amorphous form of InGaZnO4, O atom (bonded to 1 In and 2 Ga; 3.51 Å from the defect) at an O vacancy holding one H (charge +1; as H on metal; the missing O was bonded to 1 In, 1 Ga and 2 Zn; nearest metals Ga at 1.9 Å, In at 2.3 Å, Zn at 2.6 Å, Zn at 3.1 Å and In at 3.6 Å); LAK on r²SCAN geometries (remark: such values missed their lab check; a learned potential made the glass; includes a lasting rearrangement of the glass); ¹⁷O QCC (C_Q) 3.35 MHz